With HSE06 on r2SCAN geometries, we obtain for the intrinsic stacking fault on (111) in a random diamond-cubic Si0.167Ge0.833 alloy (without solute segregation) (remark: the same calculation in r2SCAN missed its lab check) a specific fault energy of 63.7 mJ/m².

Calculations on the reaction Ru(EtCp)(dmpd)* → Ru(dmpd)* + (EtCp)* on Ru(0001) precovered with 5.0 H per nm² (1.59 nm² cell, dmpd: 2,4-dimethylpentadienyl) with optB88-vdW//rev-vdW-DF2 (remark: the same calculation in rev-vdW-DF2 missed its lab check on clean surfaces' barriers; the search may have missed a lower arrangement of the layer; DFT didn't follow the whole path; the saddle is mainly another motion than the bond's breaking) yield an activation energy from the adsorbed reactant of 1.14 eV.